[PBE] 3C-SiC in F-43m, +3% uniaxial strain along [110]: density = 3.106 g/cc, average nearest-neighbour interatomic distance = 1.898 Å, shortest C–neighbor distance in the first coordination shell = 1.898 Å, maximum first-shell bond length around carbon = 1.922 Å, strain averaged over the two transverse directions = -0.446 %; vs experiment: unstrained SiC (β, cubic, F-43m): density 3.21 g/cm³ (theoretical)
[PBE] SbSe5Ta in I4mm, #107: density = 3.524 g/cc, average nearest-neighbour interatomic distance = 2.510 Å, length of lattice vector a = 6.609 Å, cell length c = 15.05 Å, ⟨d_NN⟩ (Se site, 2-fold coordination) = 2.662 Å
[PBEsol] nickel monoantimonide in Cmcm, #63: density = 8.889 g/cc, average nearest-neighbour interatomic distance = 2.565 Å, length of lattice vector a = 3.921 Å, lattice parameter b = 6.779 Å, cell length c = 5.074 Å, ⟨d_NN⟩ (Ni site, 8-fold coordination) = 2.579 Å; vs experiment: NiSb (P63/mmc): density 8.75 g/cm³ (300 K)
[PBE] Nd2CoO4 in I4/mmm: density = 7.677 g/cc, average nearest-neighbour interatomic distance = 2.100 Å, length of lattice vector a = 3.770 Å, cell length c = 12.53 Å, ⟨d_NN⟩ (Co site, 4-fold coordination) = 1.885 Å
[r2SCAN] YSc2AlN4 in I4/mmm: density = 4.681 g/cc, average nearest-neighbour interatomic distance = 2.142 Å, length of lattice vector a = 4.596 Å, cell length c = 8.795 Å, ⟨d_NN⟩ (Al site, 6-fold coordination) = 2.203 Å
[PBEsol] CoGe2Pd3Si2 in P4mm, #99: density = 8.639 g/cc, average nearest-neighbour interatomic distance = 2.460 Å, length of lattice vector a = 4.697 Å, cell length c = 5.051 Å, ⟨d_NN⟩ (Pd site, 10-fold coordination) = 2.664 Å
[r2SCAN] FeLa2O6Ti in Fm-3m, #225: density = 6.535 g/cc, average nearest-neighbour interatomic distance = 2.111 Å, length of lattice vector a = 7.859 Å, ⟨d_NN⟩ (Fe site, 6-fold coordination) = 1.992 Å
[PBEsol] Rb2SeBr6 in Fm-3m: density = 4.214 g/cc, average nearest-neighbour interatomic distance = 2.822 Å, length of lattice vector a = 10.48 Å, ⟨d_NN⟩ (Rb site, 12-fold coordination) = 3.704 Å